First-principles data

* HfNiAl [P-62m], -2.4% uniaxial strain along [1-100]: DFT-r2SCAN lattice parameter along the a axis 6.688 Å, length of lattice vector c 3.539 Å, mass density 9.552 g/cm³, mean distance to the closest neighbouring atom 2.541 Å, shortest Hf–neighbor distance in the first coordination shell 2.681 Å, maximum first-shell bond length around hafnium 2.994 Å